{"formula": "Ag2PbMgS4", "sg": "I-4", "xc": "r2SCAN+rVV10", "average volume per atom [Å3/atom]": 24.3}
{"formula": "monoclinic Ir6Rh3Ni2W5", "sg": "No. 6", "xc": "DFT (r2SCAN)", "average volume per atom [Å3/atom]": 14.1}